First-principles data

| compound | case | functional | remark | etch product desorption energy [eV] |
|---|---|---|---|---|
| β-ZrF₄(100) surface | reaction Zr(acac)4* → Zr vacancy + Zr(acac)4(g) at a top Zr atom (originally bonded to 6 F), cell area 1.54 nm² | rev-vdW-DF2//r²SCAN+rVV10 | not checked against measurements; a state may be metastable; crowded by its periodic images | 2.89 |
| amorphous AlF₃ | reaction Al(Me2amd)* + 2 F* → Al vacancy + AlF2(Me2amd)(g) (Me2amd = N,N'-dimethylacetamidinate) at a top Al atom (originally bonded to 5 F), cell area 1.39 nm² | rev-vdW-DF2//r²SCAN+rVV10 | not checked against measurements; one site of one small amorphous model | 3.32 |
| surface-fluorinated α-Al₂O₃(0001), 15.3 F nm⁻² | reaction AlBr3* → Al vacancy + AlBr3(g) at a top Al atom (originally bonded to 3 O and 3 F), cell area 1.37 nm² | rev-vdW-DF2//r²SCAN+rVV10 | not checked against measurements | 0.78 |
| amorphous ZrF4 | reaction Zr(hfac)2* + 2 F* → Zr vacancy + ZrF2(hfac)2(g) at a top Zr atom (originally bonded to 6 F), 1.39 nm² cell | HSE06-D3(BJ)//r²SCAN+rVV10 | not checked against measurements; crowded by its periodic images; one site of one small amorphous model | 2.93 |
| amorphous HfO2 with 6.7 F per nm² | reaction Hf(CO)* + 4 F* → Hf vacancy + HfF4(CO)(g) at a top Hf atom (originally bonded to 5 F and 1 O), 1.19 nm² cell | RPBE//r²SCAN+rVV10 | not checked against measurements; a state may be metastable; one patch of a glass that a learned potential made; the surface is metastable, as it has a lower form | 0.86 |
| GaF₃(01-12) surface with one added formula unit of GaF₃ | reaction GaCl2* + F* → GaFCl2(g) at the added Ga atom (originally bonded to 6 F), cell area 2.01 nm² | ωB97M-V//r²SCAN+rVV10 | not checked against measurements | 2.50 |
| NiCl₂(10-14) surface with one added formula unit of NiCl₂ | reaction Ni(PMe3)2* + 2 Cl* → NiCl2(PMe3)2(g) at the added Ni atom (originally bonded to 4 Cl), cell area 1.44 nm² | RPBE//r²SCAN+rVV10 | not checked against measurements; another spin state is close in energy | -0.43 |
| fluorinated wurtzite ZnO(10-10), with 11.9 F per nm² | reaction ZnI2* → Zn vacancy + ZnI2(g) at a top Zn atom (originally bonded to 4 F and 1 O), 1.34 nm² cell | rev-vdW-DF2//r²SCAN+rVV10 | not checked against measurements; a state may be metastable; the surface is metastable, as it has a lower form | 1.91 |
| pristine β-Ga₂O₃(010) | reaction GaCl3(py)* + 3 H* (on O) → Ga vacancy holding 3 H + GaCl3(py)(g) (py = pyridine) at a top Ga atom (originally bonded to 3 O), cell area 1.37 nm² | RPBE//r²SCAN+rVV10 | not checked against measurements; a state may be metastable; the surface is metastable, as it has a lower form | 0.84 |
| fluorinated m-ZrO₂(-111), F areal density 18.0 × 10¹⁴ cm⁻² | reaction Zr(py)2* + 4 F* → Zr vacancy + ZrF4(py)2(g) (py = pyridine) at a top Zr atom (originally bonded to already come out onto the surface, 6.4 Å from its site, and has 6 F), on a reconstructed surface, cell area 1.33 nm² | ωB97M-V//r²SCAN+rVV10 | not checked against measurements; crowded by its periodic images; includes a rearrangement of the surface; the surface has many rebuilt forms, and lower ones may exist; the surface is metastable, as it has a lower form | 4.02 |
| amorphous HfF4 | reaction HfBr2* + 2 F* → Hf vacancy + HfF2Br2(g) at a top Hf atom (originally bonded to 6 F), 1.39 nm² cell | r²SCAN+rVV10 | not checked against measurements; one site of one small amorphous model | 2.92 |
| BaF₂(111) facet | reaction Ba(CH3)* + F* → Ba vacancy + BaF(CH3)(g) at a top Ba atom (originally bonded to 7 F), cell area 1.48 nm² | r²SCAN+rVV10 | not checked against measurements | 5.72 |
| clean In₂O₃(111) surface of the bixbyite phase | reaction In(HCOO)3* + 3 H* (on O) → In vacancy holding 3 H + In(HCOO)3(g) at a top In atom (originally bonded to 5 O), cell area 1.78 nm² | RPBE//r²SCAN+rVV10 | not checked against measurements; a state may be metastable; the last uptake includes an O atom's return to its site | 1.03 |
| InF₃(01-12) facet | reaction In(HCOO)* + 2 F* → In vacancy + InF2(HCOO)(g) at a top In atom (originally bonded to 6 F), cell area 1.17 nm² | rev-vdW-DF2//r²SCAN+rVV10 | not checked against measurements | 4.33 |
| β-PbF₂(111) surface | reaction Pb* + 2 F* → Pb vacancy + PbF2(g) at a top Pb atom (originally bonded to 7 F), cell area 1.35 nm² | RPBE//r²SCAN+rVV10 | not checked against measurements; the vacancy's form may be peculiar to r2SCAN+rVV10 | 2.96 |
| ScF₃(100) at its fivefold site | reaction Sc(CO)2* + 3 F* → Sc vacancy + ScF3(CO)2(g) at a top Sc atom (originally bonded to 5 F), cell area 1.62 nm² | HSE06-D3(BJ)//r²SCAN+rVV10 | not checked against measurements; a state may be metastable; the vacancy's form may be peculiar to r2SCAN+rVV10 | 4.80 |